Ag3NiF6 in P21/c | r2SCAN+U | shear modulus of elasticity: 15 GPa | tensile modulus: 43 GPa
Sn2Sb2Se5 in No. 62 | r²SCAN | shear modulus of elasticity: 10 GPa | tensile modulus: 27 GPa
TiTa2Mo in No. 216 | r2SCAN+rVV10 | shear modulus of elasticity: 47 GPa | tensile modulus: 131 GPa
Sr3Cu4As4 in P-3m1 | r²SCAN | shear modulus of elasticity: 32 GPa | tensile modulus: 83 GPa
AgZn2AlTe4 in No. 121 | r²SCAN | shear modulus of elasticity: 21 GPa | tensile modulus: 56 GPa
Ni2TiO4 in Fd-3m | r2SCAN+U | shear modulus of elasticity: 75 GPa | tensile modulus: 199 GPa
Nb2SnB in P63/mmc | r2SCAN+rVV10 | shear modulus of elasticity: 84 GPa | tensile modulus: 215 GPa
BaCoO2 in No. 152 | r²SCAN | shear modulus of elasticity: 31 GPa | tensile modulus: 83 GPa
Cd4BeS5 in No. 82 | r²SCAN | shear modulus of elasticity: 23 GPa | tensile modulus: 62 GPa
MnFeGa2 in No. 123 | r²SCAN | shear modulus of elasticity: 65 GPa | tensile modulus: 165 GPa
BaCd2O3 in No. 71 | r²SCAN | shear modulus of elasticity: 41 GPa | tensile modulus: 108 GPa
TiVSnC in No. 164 | r²SCAN | shear modulus of elasticity: 92 GPa | tensile modulus: 229 GPa
TiW in No. 227 | r²SCAN | shear modulus of elasticity: 53 GPa | tensile modulus: 144 GPa
AlS in R3m | r2SCAN+rVV10 | shear modulus of elasticity: 22 GPa | tensile modulus: 54 GPa
Ag2S3 in No. 43 | r²SCAN | shear modulus of elasticity: 8 GPa | tensile modulus: 21 GPa
NdThCo4 in No. 47 | r²SCAN | shear modulus of elasticity: 32 GPa | tensile modulus: 87 GPa
Pb2Ga2S5 in No. 61 | r2SCAN+rVV10 | shear modulus of elasticity: 26 GPa | tensile modulus: 65 GPa
Y4NiMn3O12 in No. 2 | r2SCAN+U | shear modulus of elasticity: 81 GPa | tensile modulus: 212 GPa
SrLaMnSbO6 in No. 7 | r²SCAN | shear modulus of elasticity: 64 GPa | tensile modulus: 166 GPa
Li4MgAu in No. 191 | r²SCAN | shear modulus of elasticity: 10 GPa | tensile modulus: 28 GPa
LaCu6Ag6 in No. 71 | r²SCAN | shear modulus of elasticity: 34 GPa | tensile modulus: 94 GPa
Bi2GeSe4 in No. 160 | r2SCAN+rVV10 | shear modulus of elasticity: 22 GPa | tensile modulus: 54 GPa
Ca11Fe2N10 in No. 8 | r²SCAN | shear modulus of elasticity: 30 GPa | tensile modulus: 78 GPa
Fe2Co3Si in P-3m1 | r²SCAN | shear modulus of elasticity: 122 GPa | tensile modulus: 308 GPa
ScMoSi in P-62m | r²SCAN | shear modulus of elasticity: 78 GPa | tensile modulus: 198 GPa
Ti3Os2Zn in P4/mmm | r²SCAN | shear modulus of elasticity: 116 GPa | tensile modulus: 292 GPa
La3N2Se in No. 164 | r²SCAN | shear modulus of elasticity: 54 GPa | tensile modulus: 139 GPa
HfP in No. 225 | r²SCAN | shear modulus of elasticity: 88 GPa | tensile modulus: 220 GPa
Co3Ir in No. 221 | r²SCAN | shear modulus of elasticity: 107 GPa | tensile modulus: 278 GPa
Mn6Ga2C in P4/mmm | r²SCAN | shear modulus of elasticity: 67 GPa | tensile modulus: 164 GPa
HfTa4Re5 in No. 123 | r²SCAN | shear modulus of elasticity: 137 GPa | tensile modulus: 353 GPa
AgSn2Sb3 in No. 9 | r²SCAN | shear modulus of elasticity: 18 GPa | tensile modulus: 48 GPa